DFT results

| Compound | Space group | System | Theory | E$_{strain}$ [meV atom⁻¹] | Mean in-plane normal stress in the tension-positive convention [GPa] |
|---|---|---|---|---|---|
| La$_{2}$O$_{6}$PbSn | R$\bar{3}$, #148 | under biaxial strain of +1% in the (0001) plane | DFT-PBEsol | 2.438 | 2.662 |